Computed values

| formula | symmetry | system | functional | result |
|---|---|---|---|---|
| Ti5NbAl6 | Immm, #71 | point defect Si_Al (next to 4 Al, 2 Nb and 6 Ti), 1 out of 18 | TM | density of states within about 0.4 eV of the Fermi level 0.739 states/eV per atom |
| L12 Ni3Sn | Pm-3m, #221 | point defect Ge_Sn, 1 out of 8 | TM | density of states within about 0.4 eV of the Fermi level 0.800 states/eV per atom |
| Nb2TiVO8 | Imm2, #44 | point defect S_O (site 1 of 4), 1 out of 24 | r2SCAN+rVV10 | density of states within about 0.4 eV of the Fermi level 0.283 states/eV per atom; spin polarisation near the Fermi level 65.19 %; net spin moment of the cell 8.987 μB; largest spin moment on one atom 1.922 μB |
| Mg2Ir3Zn3 | Amm2 | neutral N interstitial, 24-atom cell | HISS | density of states within about 0.4 eV of the Fermi level 0.296 states/eV per atom |
| Nb2B3 | Cmcm, #63 | - | PBEsol | density of states within about 0.4 eV of the Fermi level 0.280 states/eV per atom |
| Sr6Au9Ag3Al11Cd | P2 | - | BEEF-vdW | density of states within about 0.4 eV of the Fermi level 0.478 states/eV per atom |
| Ni2AuSn4 | R-3m, #166 | - | r2SCAN | density of states within about 0.4 eV of the Fermi level 0.345 states/eV per atom |
| Mg4RhAu2Ag | R-3m | neutral Rh-on-Mg antisite (next to 3 Ag, 4 Au, 6 Mg and 1 Rh), 32-atom cell | r2SCAN | density of states within about 0.4 eV of the Fermi level 0.373 states/eV per atom |